Simulation summary

Formula & Symmetry & Case & Method & Result \\
\hline
TaV3Mo4 & Pmmm & Ti substituting for V (site 1 of 2), 1 in 12 & OFR2 & mean density of states in a window of roughly ±0.4 eV centred on E$_F$ 0.911 states/eV per atom \\
V3Rh5 & Amm2 & - & LAK & mean density of states in a window of roughly ±0.4 eV centred on E$_F$ 0.944 states/eV per atom \\
Be$_{12}$Mo & I4/mmm & neutral point defect Mo$_\text{Be}$ (12-fold site), 52-atom cell & r2SCAN & mean density of states in a window of roughly ±0.4 eV centred on E$_F$ 0.205 states/eV per atom \\
RuGa$_2$Al$_6$ & P31m & - & r2SCAN & mean density of states in a window of roughly ±0.4 eV centred on E$_F$ 0.258 states/eV per atom \\
hexagonal magnesium diboride & - & point defect Zr$_\text{Mg}$, 1 in 24 & BEEF-vdW & mean density of states in a window of roughly ±0.4 eV centred on E$_F$ 0.215 states/eV per atom \\
Y$_4$Cu$_2$ZnGa & R$\bar{3}$m & neutral point defect Ga$_\text{Y}$ (next to 4 Cu, 1 Ga and 3 Zn), 32-atom cell & SG4 & mean density of states in a window of roughly ±0.4 eV centred on E$_F$ 0.794 states/eV per atom \\
Co$_2$AlSi$_2$ & P$\bar{3}$m1 & point defect Zn$_\text{Co}$, 1 in 12 & r2SCAN & mean density of states in a window of roughly ±0.4 eV centred on E$_F$ 0.228 states/eV per atom \\
Fe6Co6NiPt & Amm2 & - & r2SCAN & mean density of states in a window of roughly ±0.4 eV centred on E$_F$ 0.761 states/eV per atom; spin polarization P close to the Fermi level -62.41 %; maximum spin magnetic moment on a single atom 2.982 μ_B \\